DFT results

compound  space group  system  method  result  measured
NbWV2Ge2  P4mm  -  GGA-PBEsol  volume 14.6 Å3/atom  -
WMo3SSe7  P3m1  under an applied pressure of 3 GPa  r2SCAN+D3(BJ)  relative volume change -5.261 %  -
MgZr3N  Pmmm  biaxial ε_∥ = -2.4%, (100) plane  optB88-vdW  DOS within ~0.2 eV of E_F 0.547 states/eV per atom  -
BeCu2GeTeSe3  P1  -  PET-OMat-S (machine-learned potential)  Voigt–Reuss–Hill shear modulus 29.63 GPa; aggregate Young's modulus Y (VRH) 76.25 GPa; highest zone-center phonon frequency of the computed cell 452.6 cm-1; E_mix (ref. BeCu2GeTe4 and BeCu2GeSe4, both I-4) 12.10 meV per atom; polycrystalline Poisson's ratio ν (Hill average) 0.287; longitudinal wave speed c_L in a polycrystal 4.289 km/s  -
lithium hexafluorotitanate  P-31m  -  GGA-PBEsol  formation energy per atom -3.27 eV atom⁻¹  -
AuO  I41/a  -  PET-OMAD-S (machine-learned potential)  lattice thermal conductivity at 300 K, averaged over x, y and z 6.035 W/m-K; κ_lat ⊥ c at 300 K 5.584 W/m-K; c-axis component of the lattice thermal conductivity tensor at 300 K 6.939 W/m-K; average κ_L at 300 K (isotopically pure) 6.043 W/m-K  -
MoCu3  P63/mmc  -  SevenNet-0 (machine-learned potential)  formation energy per atom 0.19 eV atom⁻¹  -
EuSc2O4I  P4/mmm  -  r2SCAN meta-GGA  volume 16.5 Å3/atom  -
AgIn2  Fm-3m  -  HSE06 hybrid DFT  calculated band gap 0.00 eV  AgIn2 (C16, I4/mcm): band gap = 0 eV (a metal, no gap)
Sr2NiAl2Ga  P-6m2  at the lattice parameters of Sr2PdAl2Ga  r2SCAN meta-GGA  DOS within ~0.2 eV of E_F 0.699 states/eV per atom  -
La3ZrO  Pm-3m  -  SevenNet-l3i5 (machine-learned potential)  bulk modulus 62 GPa  -
Rb2Cd2F4BrCl  I4mm  -  PET-MAD-S 1.6 (machine-learned potential)  polycrystalline transverse sound velocity 1.280 km/s; Debye temperature derived from elastic moduli 150.1 K  -
Ba5Bi2OS  P4/mmm  -  AK13  CBM effective mass 0.51 m_e  -
Zr2ScFe3Pt6  C2/m  -  DFT-LDA  net magnetic moment μ 0.54 μ_B/atom  -
Al6TeSe5  C2/m  -  HISS  volume 20.7 Å3/atom  -
Y2NaAgS4  Pm  -  r2SCAN meta-GGA  highest zone-center phonon frequency of the computed cell 312.1 cm-1  -